First-principles data

We ran PBE0@PBE on a sheet of GaSBr (both in-plane lattice constants changed by -0.5%) and found that its IP is 7.20 eV.
When a sheet of BaBrI is calculated with HSEsol (remark: doubtful), the IP is 7.93 eV.
When a sheet of AuHO2 (uniaxial strain of -0.75% parallel to the shortest primitive vector) is calculated with PBEsol (remark: doubtful), the IP is 6.45 eV.
When a sheet of InSe (uniaxial strain of +4% parallel to the shortest primitive vector) is calculated with HSE06, the IP is 5.75 eV.
When a sheet of SnS is calculated with PBE, the IP is 4.44 eV.
We ran HSE06@PBE on a sheet of BiSbSTe2 (both in-plane lattice constants changed by +3%) (remark: doubtful) and found that its IP is 5.60 eV.
When a sheet of SnPbO2 (uniaxial strain of -0.75% parallel to the shortest primitive vector) is calculated with HSE06 (remark: doubtful: the step to a band edge, which was taken from another method's bands, may not hold here), the IP is 6.33 eV.
When a sheet of SnGeSb4Te8 is calculated with HSE03, the IP is 4.79 eV.